[r2SCAN] CdAl2O4 (R3m): formation energy = -2.7 eV per atom; vs experimental value: CdAl2O4 (cubic): formation enthalpy -1916.9 kJ/mol (298 K)